Calculated properties

TiO2 (titania) (Pnma) | DFT-PBEsol (remark: doubtful: it includes the strain energy of another functional's geometry) | relative energy (anatase structure taken as zero) 52.40 meV/atom
CeO2 (cerium(IV) oxide) (P4_2/mnm) | DFT (LDA) | relative energy (anatase structure taken as zero) -39.26 meV/atom
stishovite (silicon dioxide) (P4_2/mnm) | rigid-ion Morse (force field) | relative energy (anatase structure taken as zero) -12.84 meV/atom